First-principles data

[r2SCAN] LiNbO3-type O₃TiZn: bulk elastic modulus = 195 GPa
[r²SCAN+U+rVV10] Fe₅H₉O₄₉PbS₁₂ in P1: bulk elastic modulus = 28 GPa
[r2SCAN] As₆O₂₅Si₅ in P1: bulk elastic modulus = 75 GPa
[r2SCAN] GeHfPt₅ in P4/mmm: bulk elastic modulus = 225 GPa
[r2SCAN] Hf₅MgN₁₀TaTi in Cm: bulk elastic modulus = 188 GPa
[r²SCAN+rVV10] Al₂Br₆Pr₃Tb₃ in Fmmm: bulk elastic modulus = 52 GPa
[r2SCAN] Cu₂NiTi in Pmmn: bulk elastic modulus = 172 GPa
[r2SCAN] Co₅Ir₁₃Mn₂ in Cm: bulk elastic modulus = 284 GPa
[r2SCAN] GeSc₂Se₁₂Zr₄ in C2/m: bulk elastic modulus = 35 GPa
[r²SCAN+rVV10] As₂Ba in P2₁/c: bulk elastic modulus = 37 GPa
[r2SCAN] GaO₄Sb in P2₁2₁2: bulk elastic modulus = 210 GPa
[r²SCAN+rVV10] HgCd2S3 in Cc: bulk elastic modulus = 63 GPa